HSEsol+SOC gives MgTi2Zn [P4mm] a volume per atom of 16.9 Å³/atom.
PBEsol gives LiSb3O4Br2 [Amm2] a volume per atom of 17.1 Å³/atom.
HSE06 gives TiSiO4 [F-43m] a volume per atom of 20.3 Å³/atom.
PET-OMat-S (machine-learned potential) gives MgHg2Te3 [Imm2] (at 2 GPa) a volume per atom of 34.2 Å³/atom.
PET-OMAD-S (machine-learned potential) predicts that Sc4SiSe3 [I4/mmm] (uniaxially strained by +2% along [100]) has a volume per atom of 20.0 Å³/atom.
PET-OMat-S (machine-learned potential) predicts that FePtNi [I4mm] (+0.8% (110) biaxial strain) has a volume per atom of 13.0 Å³/atom.
rVV10 predicts that WTiSe3Te [P3m1] has a volume per atom of 23.2 Å³/atom.
HSE06 predicts that LaNiZnSi [R3m] has a volume per atom of 19.0 Å³/atom.